Computed values

MACE-MPA-0 (machine-learned potential) run on Tm₄MgHgS₈ (F-43m) finished: formation energy = -1.72 eV/atom
PET-OMat-S (machine-learned potential) run on Ru₂RhNiAl₄ (R-3m) finished: formation energy = -0.80 eV/atom
PET-MAD-S 1.6 (machine-learned potential) run on Al4PAs3 (R3m) finished: formation energy = -0.64 eV/atom
r²SCAN run on ScTaO₄ (scandium tantalate) (P-4m2) finished: formation energy = -3.34 eV/atom
PBEsol run on ordered PdGe₀.₅Si₀.₅ (P2₁) finished: formation energy = -0.43 eV/atom
r2SCAN+rVV10 run on Pb3SSe2 (I4/mmm) (remark: doubtful: it includes the strain energy of another functional's geometry) finished: formation energy = -0.70 eV/atom
PW91 run on ZrWN (P3m1) (remark: doubtful: it includes the strain energy of another functional's geometry) finished: formation energy = -0.67 eV/atom
r²SCAN run on LiCaSb (P4/nmm) finished: formation energy = -1.08 eV/atom
SCAN run on Sr₂RuTaO₆ (P4/mmm) (remark: doubtful: it includes the strain energy of another functional's geometry) finished: formation energy = -2.77 eV/atom
PET-OMat-S (machine-learned potential) run on AuAgPd₂In₂ (P-6m2) finished: formation energy = -0.26 eV/atom
PET-OMat-S (machine-learned potential) run on Cs₃SbAsCl₉ (P3m1) finished: formation energy = -1.57 eV/atom
PBE run on HgBe₂STe₂ (P3m1) finished: formation energy = -0.26 eV/atom
PBEsol run on Nb₂W₃C₂N₃ (P-6m2) (remark: doubtful: it includes the strain energy of another functional's geometry) finished: formation energy = -0.73 eV/atom
r²SCAN run on Sb₄SSeTe₄ (C2/m) (remark: doubtful: it includes the strain energy of another functional's geometry) finished: formation energy = -0.17 eV/atom
PBEsol run on karelianite (vanadium sesquioxide) finished: formation energy = -2.40 eV/atom; vs measured: formation enthalpy = -296 kcal/mol (298 K)
LDA run on SiGe₂N₄ (P2₁/m) finished: formation energy = -0.81 eV/atom
PBEsol run on AuInSn (Cm) finished: formation energy = -0.13 eV/atom
PBE run on Mg₂Pb₂TeSe₃ (R3m) finished: formation energy = -0.73 eV/atom
PBEsol run on Cs₄SnPbCl₁₂ (P4/mmm) finished: formation energy = -1.52 eV/atom
PBE run on HfGeTi₂O₈ (P2) finished: formation energy = -2.76 eV/atom
LDA run on Al₃N₂Sb (P3m1) finished: formation energy = -1.06 eV/atom
BLYP run on TiTaAl2 (P4/mmm) finished: formation energy = -0.32 eV/atom
PBE run on B4PAsSb2 (P3m1) finished: formation energy = 0.19 eV/atom
PBE run on Sn₂HfRuO₆ (C2/m) finished: formation energy = -1.70 eV/atom